Computed values

r²SCAN gives Ho5Tl3 (space group I4/mcm) a volume of 28.2 Å³ per atom.
r²SCAN predicts that the carbon interstitial in IrB (space group P-6m2, #187) has a binding energy of one added C atom of -1.97 eV, a volume that one added C atom takes up of 10.1 Å³ and a change of the cell's net moment with one C atom added of 0.00 μB.
r²SCAN predicts that BaRu2Sb2 (space group I4/mmm, #139) has a formation energy of -0.53 eV per atom.
r²SCAN predicts that B2 ScZn has a bulk modulus of 83 GPa.
r²SCAN, against HSE06's band edges predicts that a niobium substitutional on tungsten in monoclinic Y2WO6 has a defect's donor level, below the conduction-band bottom of 3.72 eV, a defect's acceptor level, above the valence-band top of 1.12 eV and a defect's deepest level, from the nearer band edge of 1.12 eV.
In experiments on MgAl2O4 (Fd-3m), the shear modulus is 107 GPa (ceramic, extrapolated to zero porosity). In experiments on MgAl2O4 (spinel, Fd-3m), the Young's modulus is 271 GPa (ceramic). r²SCAN predicts that MgAl2O4 (space group Cmcm) has a shear modulus of 134 GPa and a Young's modulus of 334 GPa.
r²SCAN+rVV10 gives V2Mo2O11 (space group R-3m, #166) an exfoliation energy of 38.0 meV/Å².
r²SCAN predicts that interstitial Cl in Zr8C4O (space group P-4m2) has a binding energy of one added Cl atom of 1.57 eV, a volume that one added Cl atom takes up of 9.8 Å³ and a change of the cell's net moment with one Cl atom added of 0.00 μB.